Calculated properties

r²SCAN+rVV10 predicts that a reconstructed, initially clean β-Si3N4(0001) slab with 3 F substituted for each of 0.7 N atoms per nm² (1.50 nm² slab cell) (remark: a rebuilt layer, which a real surface needn't reach; from a provisional projection) has a pre-modification mean ICOHP of the back bonds to N that survive, at surface Si that becomes bonded to 1 added F of -7.76 eV and a ⟨ICOHP⟩ of intact Si–N backbonds, after modification, surface Si with 1 added F of -8.07 eV.